First-principles data

| Formula | Case | Theory | Remark | Result |
|---|---|---|---|---|
| interstitial H near the interface of SiO2 on Si(001) (model 2) | 0.4 Å into the Si from interface 2, bonded to 2 Si at charge +1, bonded to 1 Si at charge -1 | TASK | one site in one model; a metastable level in HSE06; its depth differs with its charge; the same calculation in HSE06 missed its lab check | transition level above valence band of Si (+1/0) 0.68 eV |
| O vacancy near the interface of HfO2/SiO2 on the Si(001) substrate | 2.6 Å into the amorphous SiO2 from interface 3, the second interface of SiO2 with HfO2, at a site bonded to 1 Hf + 1 Si | HISS | one site in one model; a metastable level in HSE06; the same calculation in HSE06 missed its lab check | transition level above valence band of Si (+2/+1) 0.50 eV; transition level above valence band of Si (+1/0) 0.58 eV |